Si, Y_Si center, minimum-energy configuration at every charge state; DD-r2SCAN; transition level above valence band (0/-1): 0.53 eV; pressure coefficient of the transition level's height above the valence band (0/-1): -14 meV/GPa; pressure coefficient of the transition level's depth below the conduction band (0/-1): -3 meV/GPa
O2 Zr1 (P42/nmc, tetragonal), B_Zr center; r2SCAN with HSE06 band edges (remark: the host's gap may be too narrow; the carriers probably lie mostly on the host's atoms; this method missed its lab check); transition level above valence band (+3/-1): 1.62 eV; transition level below conduction band (+3/-1): 4.09 eV
low quartz (SiO2), V_O center, N↑ − N↓ equivalent to 0 μB at q = 0 and 1 μB at q = -1; DD-r2SCAN (remark: the same atoms are lower as another defect); transition level above valence band (0/-1): 9.59 eV; transition level below conduction band (0/-1): 0.99 eV
Nb-for-Hf substitution in a freestanding 1T-phase HfS2 monolayer; r2SCAN+rVV10 + SOC (remark: such values missed their lab check); transition level above valence band (+1/0): 0.76 eV; transition level below conduction band (+1/0): 0.81 eV; transition level relative to the vacuum level (+1/0): -5.88 eV; transition level above valence band (0/-1): 1.31 eV; transition level below conduction band (0/-1): 0.25 eV; transition level relative to the vacuum level (0/-1): -5.33 eV
zinc-blende Si0.5Ge0.5, C_i center, ordered-alloy cell, N↑ − N↓ equivalent to 1 μB with defect charge +1 and 0 μB with defect charge 0; hybrid DFT (HSE06); transition level above valence band (+1/0): 0.26 eV; transition level below conduction band (+1/0): 0.83 eV
fluorite CaF2, As_F center; hybrid DFT (HSE06) (remark: a charge may not be stable; the host's gap may be too narrow); transition level above valence band (+2/+1): 5.23 eV; transition level below conduction band (+2/+1): 4.22 eV; transition level above valence band (+1/0): 5.37 eV; transition level below conduction band (+1/0): 4.08 eV
bixbyite Y2O3, Pt_i center; DD-RSH-CAM (remark: a lower state may be missing; spin-orbit coupling matters here, and is left out; less sure for a partly filled d or f shell; the carriers may be the host's own; a charge may not be stable; the host's gap may be too wide; this method missed its lab check); transition level above valence band (-2/-3): 6.68 eV; transition level below conduction band (-2/-3): 0.40 eV
N_S substitution with a neighbouring V_S on the far side of free-standing 1L 2H-MoS2; r2SCAN+rVV10 + SOC (remark: such values missed their lab check); transition level above valence band (+1/0): 0.49 eV; transition level below conduction band (+1/0): 1.24 eV; transition level relative to the vacuum level (+1/0): -5.63 eV; transition level above valence band (0/-1): 1.41 eV; transition level below conduction band (0/-1): 0.32 eV; transition level relative to the vacuum level (0/-1): -4.71 eV
4H-SiC, Y_C center, Wyckoff 2a site, 4-fold coordinated by Si, mean neighbour distance 1.89 Å; G0W0@r2SCAN + r2SCAN relaxation energies (remark: a charge may not be stable; an unsure finite-size correction; less sure for a partly filled d or f shell; the host's gap may be too narrow; not converged with the cell's size; not checked against measurements); transition level above valence band (+5/+4): -0.04 eV
ordered Hf0.5Zr0.5O2 (Pc, monoclinic), Mg_Hf center, N↑ − N↓ equivalent to 1 μB at q = -1 and 0 μB at q = -2; DFT (r2SCAN) (remark: one charge is never the lowest (negative U); this method missed its lab check); transition level above valence band (-1/-2): 0.41 eV; transition level below conduction band (-1/-2): 4.06 eV
alpha-BeO, P_O center; G0W0@r2SCAN + r2SCAN relaxation energies (remark: the host's gap may be too narrow; not converged with the cell's size; not checked against measurements); transition level above valence band (0/-1): 5.31 eV
ordered Ga0.125Al0.875N (Cm, monoclinic), Sb_Al center, ordered compound, not a random alloy, Wyckoff site 4b, 4 × N at d_avg = 1.89 Å; r2SCAN with HSE06 band edges (remark: the host's gap may be too narrow); transition level above valence band (+1/0): 3.31 eV; transition level below conduction band (+1/0): 1.92 eV
C-type Dy2O3, Al_i center; hybrid DFT (HSE06) (remark: a lower state may be missing; the host's gap may be too narrow; this method missed its lab check; 4f levels left out); transition level above valence band (+3/+2): 4.18 eV; transition level below conduction band (+3/+2): 1.29 eV; transition level above valence band (+2/+1): 4.49 eV; transition level below conduction band (+2/+1): 0.98 eV; transition level above valence band (+1/0): 4.79 eV; transition level below conduction band (+1/0): 0.68 eV
ordered InAs0.25P0.75 (P-43m, cubic), O_P center, ordered phase of the alloy; DD-RSH-CAM (remark: a charge may not be stable; this method missed its lab check); transition level above valence band (+1/0): 0.98 eV; transition level below conduction band (+1/0): 0.19 eV; transition level above valence band (0/-1): 1.09 eV; transition level below conduction band (0/-1): 0.09 eV
MgAl2O4 spinel, Cr_i center; DD-RSH-CAM (remark: a lower state may be missing; less sure for a partly filled d or f shell; the host's gap may be too wide; this method missed its lab check); transition level above valence band (+3/+2): 4.89 eV; transition level below conduction band (+3/+2): 4.35 eV; transition level above valence band (+2/+1): 6.81 eV; transition level below conduction band (+2/+1): 2.42 eV; transition level above valence band (-1/-3): 8.84 eV; transition level below conduction band (-1/-3): 0.40 eV
InAl7N8 (Cm), Bi on In's site, an ordered alloy; hybrid DFT (HSE06) (remark: spin-orbit coupling matters here, and is left out; the host's gap may be too narrow); transition level above valence band (+2/+1): 2.00 eV; transition level below conduction band (+2/+1): 2.55 eV; transition level above valence band (+1/0): 2.69 eV; transition level below conduction band (+1/0): 1.86 eV
Sb adatom on freestanding monolayer 1T-ZrSe2; r2SCAN+rVV10 + SOC (remark: such values missed their lab check); transition level above valence band (+2/+1): -0.11 eV; transition level below conduction band (+2/+1): 0.80 eV; transition level relative to the vacuum level (+2/+1): -5.94 eV; transition level above valence band (+1/0): 0.51 eV; transition level below conduction band (+1/0): 0.17 eV; transition level relative to the vacuum level (+1/0): -5.32 eV
FeSi-type RuSi (P213), interstitial Ni; hybrid DFT (HSE06) (remark: an unsure finite-size correction; a lower state may be missing; spin-orbit coupling matters here, and is left out; less sure for a partly filled d or f shell; a charge may not be stable; this method missed its lab check); transition level above valence band (0/-1): 0.46 eV; transition level below conduction band (0/-1): 0.29 eV; transition level above valence band (-1/-2): 0.56 eV; transition level below conduction band (-1/-2): 0.19 eV
Ga1 In1 O4 Zn1 (P2/m, monoclinic), Os_Ga center, no cation disorder, net spin moment per supercell 1 μB in charge state +2 and 0 μB in charge state +1; DFT (r2SCAN) (remark: the spin is unsure; this method missed its lab check); transition level above valence band (+2/+1): 1.25 eV; transition level below conduction band (+2/+1): 0.54 eV
α-Al2O3, Si_O center; hybrid DFT (HSE06) (remark: an unsure finite-size correction; the host's gap may be too narrow); transition level above valence band (+6/+4): 1.66 eV; transition level below conduction band (+6/+4): 6.45 eV
Fe_Se point defect in suspended monolayer 2H-WSe2; r2SCAN+rVV10 + SOC (remark: such values missed their lab check); transition level above valence band (+1/0): 0.30 eV; transition level below conduction band (+1/0): 1.11 eV; transition level relative to the vacuum level (+1/0): -4.79 eV; transition level above valence band (0/-1): 1.30 eV; transition level below conduction band (0/-1): 0.11 eV; transition level relative to the vacuum level (0/-1): -3.79 eV
one excess Ga atom in hydrogenated a-SiCN at 39 at.% H, average of the lowest-energy sites of the cells; DFT (r2SCAN) (remark: not checked against measurements; the glass is a bond-switching model; charge or spin leaves the guest in some cells; inside a band); transition level above valence band (+3/+2): -0.41 eV; transition level above valence band (+2/+1): -0.41 eV
trigonal YOF, Ti_i center; r2SCAN with HSE06 band edges (remark: a lower state may be missing; less sure for a partly filled d or f shell; the host's gap may be too narrow); transition level above valence band (+2/+1): 4.90 eV; transition level below conduction band (+2/+1): 1.74 eV; transition level above valence band (+1/0): 5.16 eV; transition level below conduction band (+1/0): 1.48 eV
bixbyite In2O3, O_i–O_i, minimum-energy configuration at every charge state; DD-r2SCAN (remark: not checked against measurements); transition level above valence band (0/-2): 2.84 eV; pressure coefficient of the transition level's height above the valence band (0/-2): 5 meV/GPa; pressure coefficient of the transition level's depth below the conduction band (0/-2): 31 meV/GPa